DFT results

C$_{10}$H$_6$Cl$_6$N$_2$O$_2$ (space group P-1) was studied in evGW0@PBEsol, where its calculated lowest direct bandgap equals 5.107 eV. Sr$_2$PdAg (space group P2$_1$/m) was studied in MACE-MPA-0 (machine-learned potential), where its B$_0$ equals 31 GPa. Ni$_3$ZnO$_7$ (space group R-3) (+2% biaxial strain in the (0001) plane) was studied in HSE06 hybrid DFT, where its ε$_{zz}$ (z normal to the (0001) plane) equals -1.950 %. Ge6S3Se2Te (space group Cm) was studied in r2SCAN meta-GGA (remark: doubtful: the gap is so narrow that the bands may be inverted), where its electron band mass equals 0.11 m₀. CCl$_3$F$_3$Si (space group C2/m) (at 2 GPa) was studied in r2SCAN+D3(BJ), where its m$_h$* (harmonic average over directions) equals 2.108 m₀. Zr$_3$S$_2$Se$_4$ (space group P3m1) was studied in rev-vdW-DF2 (remark: doubtful: the gap is so narrow that the bands may be inverted), where its m$_h$* (harmonic average over directions) equals 0.257 m₀. Within r2SCAN meta-GGA, Sr$_2$CaIrS$_6$ (space group P2$_1$/c) is found to have a Θ$_D$ (elastic) of 273.7 K. Within BEEF-vdW, TiIrO$_4$ (space group Pmmm) (remark: doubtful: it includes the strain energy of another functional's geometry) is found to have an enthalpy of formation of -1.87 eV per atom.